Simulation summary

| formula | symmetry | case | method | result |
|---|---|---|---|---|
| RuCoAl2 | Fm-3m, No. 225 | -1.6% uniaxial strain along [111] | DFT-PBE | average volume per atom 13 Å³ per atom |
| Cd4SSe3 | Pm | - | DFT-PBEsol | length of lattice vector a 6.954 Å; unit-cell edge length b 4.261 Å; c lattice constant 7.383 Å; theoretical density 5.454 g/cm^3; mean distance to the closest neighbouring atom 2.582 Å; β angle of the conventional unit cell 90.03 ° |
| Nb3WO8 | Cmmm | -2% biaxial strain in the (010) plane | DFT (r2SCAN) | average volume per atom 11 Å³ per atom |
| ordered Ge0.5Sn0.5O | Pma2, No. 28 | - | rev-vdW-DF2 | theoretical density 5.552 g/cm^3; mean distance to the closest neighbouring atom 1.994 Å; length of lattice vector a 4.464 Å; unit-cell edge length b 5.302 Å; c lattice constant 5.644 Å; avg. NN distance at the Ge site (4 neighbors) 2.133 Å |